formula & symmetry & system & theory & remark & result \\
\hline
wurtzite AlN & - & Sn$_{Al}$, total magnetic moment 0 μB for q = +1 and 1 μB for q = 0 & DD-r²SCAN & one charge is never the lowest (negative U); such barriers missed their lab check, and real ones can be far lower & nonradiative electron capture barrier in the Marcus approximation, charge state +1 before capture 0.02 eV \\
beta-Si$_{3}$N$_{4}$ & P6$_{3}$/m, #176 & N$_{i}$, total magnetic moment 1 μB for q = +2 and 0 μB for q = +1 & HSE06 & from an extrapolated curve; such barriers missed their lab check, and real ones can be far lower & Marcus-theory energy barrier to hole capture, initial charge +1 0.21 eV \\
4H-SiC & - & (V$_{Si}$ + V$_{Si}$) complex, Si(h)–Si(h) pair, M = 6 μB (q = -2), M = 5 μB (q = -3), metastable at q = -2 & HISS & the same atoms are lower as another defect; the spin is unsure; the pair isn't bound at some charges; such barriers missed their lab check, and real ones can be far lower & nonradiative electron capture barrier in the Marcus approximation, charge state -2 before capture 0.58 eV \\
alpha-quartz SiO2 & P3221 & Re on Si's site, net spin 1 μB at charge +2 and 2 μB at charge +1 & HSE06 & such barriers missed their lab check, and real ones can be far lower & Marcus-theory energy barrier to hole capture, initial charge +1 0.02 eV \\
hafnon (HfSiO$_{4}$) & - & V$_{Hf}$, total magnetic moment 1 μB for q = +1 and 0 μB for q = 0 & HSE06 & the carrier changes its orbital on the way; such barriers missed their lab check, and real ones can be far lower & Marcus-theory energy barrier to hole capture, initial charge 0 0.02 eV \\
corundum (Al$_{2}$O$_{3}$) & - & Sb$_{Al}$, total magnetic moment 0 μB for q = +2 and 1 μB for q = +1 & DD-r²SCAN & one charge is never the lowest (negative U); such barriers missed their lab check, and real ones can be far lower & nonradiative electron capture barrier in the Marcus approximation, charge state +2 before capture 0.71 eV; classical hole capture barrier at charge +1 from the configuration coordinate diagram 2.21 eV; Marcus-theory energy barrier to hole capture, initial charge +1 1.43 eV \\
diamond cubic Si & - & (V$_{Si}$ + Se$_{Si}$) complex, total magnetic moment 1 μB for q = +1 and 2 μB for q = 0 & r2SCAN & the spin is unsure; the carrier changes its orbital on the way; such barriers missed their lab check, and real ones can be far lower & nonradiative electron capture barrier in the Marcus approximation, charge state +1 before capture 0.11 eV; Marcus-theory energy barrier to hole capture, initial charge 0 0.03 eV \\
baddeleyite-type HfO$_{2}$ & - & (V$_{O}$ + Nb$_{Hf}$) complex, O site in a shell of 4 Hf, mean radius 2.20 Å, charge states -1 and -2 with net moments of 2 μB and 1 μB respectively & r2SCAN & from an extrapolated curve; such barriers missed their lab check, and real ones can be far lower & nonradiative electron capture barrier in the Marcus approximation, charge state -1 before capture 0.14 eV \\
c-In$_{2}$O$_{3}$ & - & Mo$_{In}$, In site, CN = 6 (O), d$_{avg}$ = 2.19 Å, M = 1 μB (q = +2), 2 μB (q = +1), metastable at q = +2 & HISS & the host also self-traps holes; such barriers missed their lab check, and real ones can be far lower & Marcus-theory energy barrier to hole capture, initial charge +1 0.44 eV \\
zinc blende Si$_{0.5}$Ge$_{0.5}$ & - & Hg$_{Si}$, ordered-alloy cell, N↑ − N↓ equivalent to 3 μB with defect charge +1 and 2 μB with defect charge 0 & HISS & the spin is unsure; such barriers missed their lab check, and real ones can be far lower & nonradiative electron capture barrier in the Marcus approximation, charge state +1 before capture 1.97 eV; Marcus-theory energy barrier to hole capture, initial charge 0 0.00 eV \\
B4 ZnO & - & (H$_{i}$ + V$_{O}$) complex, μ$_{tot}$(q = +2) = 1 μB, μ$_{tot}$(q = +1) = 0 μB, q = +1 in a metastable atomic configuration & r2SCAN & one charge is never the lowest (negative U); the pair isn't bound at some charges; one charge would lose its carrier to a band; from an extrapolated curve; such barriers missed their lab check, and real ones can be far lower & nonradiative electron capture barrier in the Marcus approximation, charge state +2 before capture 0.06 eV; Marcus-theory energy barrier to hole capture, initial charge +1 0.26 eV \\
baddeleyite (ZrO$_{2}$) & - & Os$_{Zr}$, μ$_{tot}$(q = -2) = 0 μB, μ$_{tot}$(q = -3) = 1 μB, q = -2 in a metastable atomic configuration & DD-r²SCAN & a lower electronic state was found; one charge is never the lowest (negative U); one vibration describes it poorly; from an extrapolated curve; such barriers missed their lab check, and real ones can be far lower & nonradiative electron capture barrier in the Marcus approximation, charge state -2 before capture 0.27 eV \\